monoclinic ordered La2Sn0.125Si2.875O9 in Cm; DFT-HSE06; bandgap calculated with spin–orbit coupling (SOC) 5.50 eV
La24In7SbO48 in Cm; HSEsol; bandgap calculated with spin–orbit coupling (SOC) 3.19 eV; ρ_calc 6.50 g/cm^3; decomposition energy ΔE_d (compound minus competing phases) 38 meV/atom
triclinic Nb8Ti8AlSb7O48 in P1; r2SCANh; bandgap calculated with spin–orbit coupling (SOC) 3.33 eV; ρ_calc 5.24 g/cm^3; decomposition energy ΔE_d (compound minus competing phases) 38 meV/atom
triclinic ordered GaPTe0.125Se3.875 in P1; DFT-HSE06; bandgap calculated with spin–orbit coupling (SOC) 2.01 eV
BaCaSi in Pnma, temperature: 300, carriers: electrons, doping: 19; DFT-r2SCAN; bandgap calculated with spin–orbit coupling (SOC) 0.44 eV
CaHg7Zn8S16 in P1; r2SCANh; bandgap calculated with spin–orbit coupling (SOC) 1.62 eV; ρ_calc 5.66 g/cm^3; decomposition energy ΔE_d (compound minus competing phases) 77 meV/atom
monoclinic Zn24Hg7PbS32 in Cm; r2SCANh; bandgap calculated with spin–orbit coupling (SOC) 1.98 eV; ρ_calc 5.15 g/cm^3; decomposition energy ΔE_d (compound minus competing phases) 29 meV/atom
monoclinic Lu16O15Se8S in Cm; r2SCANh; bandgap calculated with spin–orbit coupling (SOC) 3.02 eV; ρ_calc 9.23 g/cm^3; decomposition energy ΔE_d (compound minus competing phases) 45 meV/atom
triclinic ordered CdSn0.5Ge0.5Sb0.125P1.875 in P1; r2SCANh; bandgap calculated with spin–orbit coupling (SOC) 1.35 eV; ρ_calc 4.81 g/cm^3; decomposition energy ΔE_d (compound minus competing phases) 17 meV/atom
(SeClF5)(SeF6)11 in P1; DFT-HSE06; bandgap calculated with spin–orbit coupling (SOC) 4.25 eV
Sr12LaLu23O48 in Cm; DFT-HSE06; bandgap calculated with spin–orbit coupling (SOC) 4.64 eV
monoclinic Sn15Ti8CdO32 in Cm; r2SCANh; bandgap calculated with spin–orbit coupling (SOC) 1.85 eV; ρ_calc 5.49 g/cm^3; decomposition energy ΔE_d (compound minus competing phases) 47 meV/atom
triclinic Mo6Y35LuO72 in P1; DFT-HSE06; bandgap calculated with spin–orbit coupling (SOC) 3.62 eV
monoclinic ordered CuZn2AlTe0.125S3.875 in Cm; B3LYP; bandgap calculated with spin–orbit coupling (SOC) 2.93 eV; ρ_calc 3.69 g/cm^3; decomposition energy ΔE_d (compound minus competing phases) 11 meV/atom
rhombohedral ordered Mg0.25Cd0.75CO3 in R-3; DFT-HSE06; bandgap calculated with spin–orbit coupling (SOC) 5.02 eV
hexagonal Sn12PbBa3O16 in P-6; r2SCANh; bandgap calculated with spin–orbit coupling (SOC) 2.43 eV; ρ_calc 6.25 g/cm^3; decomposition energy ΔE_d (compound minus competing phases) 72 meV/atom